Simulation summary

[r²SCAN+rVV10] monoclinic C4H7NO6 [P21/c]: energy above hull = 100 meV/atom, cohesive energy = 4.68 eV/atom, density = 1.79 g/cm³
[r²SCAN+rVV10] monoclinic C11H12N6O3 [Cc]: electrons per atom (filled shells, N 2p) = 3.4, band centre from the valence band top (filled shells, N 2p) = -5.35 eV